First-principles data

| formula | symmetry | method | magnetisation with spins free to turn [T] | lead of the lowest order, collinear or not, over parallel spins [meV per magnetic atom] |
|---|---|---|---|---|
| antiperovskite NiMn$_3$N | Pm-3m | r²SCAN | 0.00 | 60 |
| Tl4RhRu3O14 | R-3m | r²SCAN | 0.00 | 20 |